First-principles data

Q: What does r2SCAN meta-GGA give for InSb3Te6 (R-3m) (temperature: 300, doping: 20)?
A: The complexity factor (n-type, 10²⁰ carriers/cm³, 300 K) is 0.6, the Fermi surface complexity factor at 300 K for a hole concentration of 10²⁰ cm⁻³ is 10.2, the p-type power factor anisotropy at 300 K (best-axis peak over worst-axis value at the same doping) is 2.1 and the two-signed Seebeck coefficient S (T = 300 K) is 0.0 μV K⁻¹.